{"compound": "ferroelectric LN", "system": "Au(Nb) center", "method": "DD-RSH-CAM", "remark": "this charge state isn't settled", "nearest-neighbor Au-O distance (charge state -3) [Å]": 2.10, "off-centre displacement of the Au atom at charge -3 [Å]": 0.08, "nearest-neighbor Au-O distance (charge state -4) [Å]": 2.01, "off-centre displacement of the Au atom at charge -4 [Å]": 0.91}